DFT results

[r2SCAN+rVV10] double perovskite Sr2MnReO6: mass density = 6.88 g cm⁻³, formation energy ΔE_cp relative to the most competing phases = -9 meV/atom, cohesive energy = 5.81 eV/atom, DOS(E_F) = 0.22 per eV per atom
[r2SCAN+rVV10] calcium lanthanum silver sulfide CaLaAgS3 (C2/m, No. 12): mass density = 4.52 g cm⁻³, formation energy ΔE_cp relative to the most competing phases = 89 meV/atom, cohesive energy = 4.99 eV/atom
[DFT-r2SCAN] barium nickel manganese oxide Ba2NiMn2O5 (I-4m2, No. 119): mass density = 5.74 g cm⁻³, formation energy ΔE_cp relative to the most competing phases = 226 meV/atom, cohesive energy = 5.02 eV/atom, DOS(E_F) = 0.20 per eV per atom
[DFT-r2SCAN] sodium ruthenium germanide NaRuGe (I-42m, No. 121): mass density = 5.78 g cm⁻³, formation energy ΔE_cp relative to the most competing phases = 50 meV/atom, cohesive energy = 3.88 eV/atom, DOS(E_F) = 0.64 per eV per atom
[DFT-r2SCAN] rubidium gallium molybdenum oxide RbGaMo2O8 (P-3, No. 147): mass density = 3.95 g cm⁻³, formation energy ΔE_cp relative to the most competing phases = -11 meV/atom, cohesive energy = 5.30 eV/atom
[DFT-r2SCAN] half-Heusler ThNiSn: mass density = 9.63 g cm⁻³, formation energy ΔE_cp relative to the most competing phases = -107 meV/atom, cohesive energy = 5.35 eV/atom
[DFT-PBE] lithium scandium iridium antimonide LiScIrSb (F-43m, No. 216): mass density = 9.05 g cm⁻³, formation energy ΔE_cp relative to the most competing phases = -10 meV/atom, cohesive energy = 4.72 eV/atom
[DFT-r2SCAN] Tc-Mn-Ir compound TcMn6Ir6 (Pmmm, No. 47): mass density = 14.60 g cm⁻³, formation energy ΔE_cp relative to the most competing phases = 68 meV/atom, cohesive energy = 5.63 eV/atom, DOS(E_F) = 0.66 per eV per atom
[r2SCAN+rVV10] barium orthothiophosphate (P-3m1, No. 164): mass density = 3.68 g cm⁻³, formation energy ΔE_cp relative to the most competing phases = -41 meV/atom, cohesive energy = 4.46 eV/atom
[r2SCAN+rVV10] strontium lead manganese oxide SrPbMnO4 (I4mm, No. 107): mass density = 7.63 g cm⁻³, cohesive energy = 5.06 eV/atom
[DFT-r2SCAN] lead copper niobium oxide Pb2CuNbO5 (Cmm2, No. 35): mass density = 7.66 g cm⁻³, formation energy ΔE_cp relative to the most competing phases = 96 meV/atom, cohesive energy = 5.06 eV/atom
[DFT-r2SCAN] Mn2ZnAl (Fm-3m): mass density = 5.96 g cm⁻³, cohesive energy = 3.05 eV/atom, DOS(E_F) = 0.501 per eV per atom
[DFT-r2SCAN] AcAgO2 (R-3m): mass density = 7.18 g cm⁻³, formation energy ΔE_cp relative to the most competing phases = 45 meV/atom, cohesive energy = 5.33 eV/atom
[r2SCAN+rVV10] MgAl2S4 (Pmn21): mass density = 2.26 g cm⁻³, formation energy ΔE_cp relative to the most competing phases = 34 meV/atom, cohesive energy = 4.47 eV/atom
[DFT-r2SCAN] GeP2 (Pnma): mass density = 3.29 g cm⁻³, cohesive energy = 3.57 eV/atom
[DFT-r2SCAN] CsMgAsO4 (P21/c, No. 14): mass density = 3.81 g cm⁻³, formation energy ΔE_cp relative to the most competing phases = -46 meV/atom, cohesive energy = 4.51 eV/atom
[DFT-r2SCAN] LaAgPb (P63mc): mass density = 9.10 g cm⁻³, formation energy ΔE_cp relative to the most competing phases = -63 meV/atom, cohesive energy = 3.82 eV/atom, DOS(E_F) = 0.07 per eV per atom
[DFT-r2SCAN] Li-Rh-In compound LiRhIn (Pmmm, No. 47): mass density = 6.50 g cm⁻³, formation energy ΔE_cp relative to the most competing phases = 110 meV/atom, cohesive energy = 3.46 eV/atom, DOS(E_F) = 0.27 per eV per atom
[DFT-r2SCAN] Na2CoGeO4 (Pc): mass density = 3.78 g cm⁻³, formation energy ΔE_cp relative to the most competing phases = 20 meV/atom, cohesive energy = 4.51 eV/atom
[DFT-r2SCAN] Fe-Ni-Pt compound Fe5NiPt2 (P-4m2, No. 115): mass density = 11.58 g cm⁻³, formation energy ΔE_cp relative to the most competing phases = 45 meV/atom, cohesive energy = 5.10 eV/atom, DOS(E_F) = 0.54 per eV per atom
[DFT-r2SCAN] Rb6Ag2OS (Fm-3m): mass density = 3.08 g cm⁻³, formation energy ΔE_cp relative to the most competing phases = 126 meV/atom, cohesive energy = 2.17 eV/atom
[DFT-r2SCAN] molybdenum rhodium boride MoRhB (Pnma, No. 62): mass density = 9.99 g cm⁻³, formation energy ΔE_cp relative to the most competing phases = 89 meV/atom, cohesive energy = 6.09 eV/atom, DOS(E_F) = 0.41 per eV per atom
[DFT-r2SCAN] Os-Be compound OsBe2 (P-62m, No. 189): mass density = 10.63 g cm⁻³, cohesive energy = 5.14 eV/atom, DOS(E_F) = 0.346 per eV per atom
[r2SCAN+U+rVV10] lithium titanium chloride LiTi2Cl6 (P-1, No. 2): mass density = 2.67 g cm⁻³